DFT results

Formula, Space group, System, Method, D(E) averaged from about 0.4 eV below to about 0.4 eV above E_F [states/eV per atom]
Zr4GaC2, Cmcm, "point defect Ta_Zr (4-fold site), 1 in 24", r2SCAN, 0.462
Sr3MgCu3, P21/m, "neutral Sr vacancy (6-fold site), 28-atom cell", r2SCAN+rVV10, 0.550
ScBiSe, P4/nmm, -, PBEsol, 0.487
Co2ZrSi2, I4/mmm, "point defect Cd_Co, 25% Cd", r2SCAN, 0.549